[r2SCAN] Sr3CaPt4Ga2 (No. 5): density of states within about 0.4 eV of the Fermi energy = 0.413 states/eV per atom, frequency of the highest optical mode at Γ in the computed cell = 211.6 cm^-1, formation energy referenced to the Immm phases of Ca2Pt2Ga and Sr2Pt2Ga = 7.777 meV per atom
[HSE06] CaZn2GaAl (No. 22): density of states within about 0.4 eV of the Fermi energy = 0.286 states/eV per atom
[r2SCAN] In4NSbAs2 (No. 6): density of states within about 0.4 eV of the Fermi energy = 0.098 states/eV per atom, frequency of the highest optical mode at Γ in the computed cell = 471.0 cm^-1, formation energy referenced to the Pmm2 phases of In4NAs3 and In4NSb3 = 20.93 meV per atom
[LDA] Ni10SnSb (No. 12): density of states within about 0.4 eV of the Fermi energy = 1.416 states/eV per atom
[vdW-DF-cx] Nb6Mo4CoRu (No. 139): density of states within about 0.4 eV of the Fermi energy = 0.795 states/eV per atom, spin polarization near the Fermi level = 1.59 %, largest local magnetic moment (spin contribution) = 0.660 μ_B
[r2SCAN] Ba3SrPt4Ni4 (No. 25): density of states within about 0.4 eV of the Fermi energy = 0.569 states/eV per atom, frequency of the highest optical mode at Γ in the computed cell = 172.0 cm^-1, formation energy referenced to the Imma phases of SrPtNi and BaPtNi = 6.827 meV per atom
[r2SCAN] Ba5CaGa2O2 (No. 139): density of states within about 0.4 eV of the Fermi energy = 0.651 states/eV per atom, frequency of the highest optical mode at Γ in the computed cell = 351.4 cm^-1
[v2-sregTM] ordered NbS0.75Se1.25 (No. 156), +2.4% strain along [1-100], no Poisson relaxation: density of states within about 0.4 eV of the Fermi energy = 0.729 states/eV per atom
[HISS] NbCo (No. 51): density of states within about 0.4 eV of the Fermi energy = 0.624 states/eV per atom, frequency of the highest optical mode at Γ in the computed cell = 237.1 cm^-1
[vdW-DF-C09] WIn2BiO8 (No. 65): density of states within about 0.4 eV of the Fermi energy = 0.135 states/eV per atom
[r²SCAN+rVV10] Co2MnNiB2 (No. 42): density of states within about 0.4 eV of the Fermi energy = 0.365 states/eV per atom, spin polarization near the Fermi level = -31.33 %, largest local magnetic moment (spin contribution) = 3.164 μ_B, formation energy referenced to the Fmmm phases of CoNiB and CoMnB = -81.75 meV per atom
[HSE06] Y4Ga3Si (No. 8): density of states within about 0.4 eV of the Fermi energy = 0.544 states/eV per atom, modulus of rigidity (Hill average) = 56.79 GPa, Young's modulus (Voigt–Reuss–Hill average) = 136.4 GPa, frequency of the highest optical mode at Γ in the computed cell = 289.9 cm^-1, formation energy referenced to the Cmcm phases of YGa and YSi = -9.375 meV per atom, νH = 0.201
[r2SCAN] Ni2Pt (No. 164): density of states within about 0.4 eV of the Fermi energy = 1.068 states/eV per atom, spin polarization near the Fermi level = -70.35 %, largest local magnetic moment (spin contribution) = 0.905 μ_B
[r2SCAN] B6Ge (R-3m): density of states within about 0.4 eV of the Fermi energy = 0.108 states/eV per atom
[r2SCAN] Sn7Ge6Pb2Si (Pm): density of states within about 0.4 eV of the Fermi energy = 0.085 states/eV per atom, formation energy referenced to the Pm phases of Sn7Ge6Si3 and Sn7Ge6Pb3 = 11.02 meV per atom
[PBEsol] Nb5W3 (No. 155): density of states within about 0.4 eV of the Fermi energy = 1.081 states/eV per atom, frequency of the highest optical mode at Γ in the computed cell = 237.7 cm^-1, mixing enthalpy (reference states: W and Nb, both in space group Pm-3n) = 50.80 meV per atom